First-principles data

HSE06 on r2SCAN geometries gives an O atom (bonded to 2 In and 1 Zn; 3.39 Å from the defect) at an O vacancy holding one H (charge -1; as H on metal; the missing O was bonded to 3 In; nearest metals In at 1.9 Å, In at 2.0 Å, In at 2.2 Å, Zn at 3.0 Å and In at 3.1 Å) in amorphous InGaZnO4 (remark: such values missed their lab check; a learned potential made the glass; it may ionize in a larger cell; metals trap two of the electrons, and in HSE06 such forms are almost never as stable as charge +1) an electric quadrupole coupling constant C_Q of the O-17 nucleus of 3.67 MHz.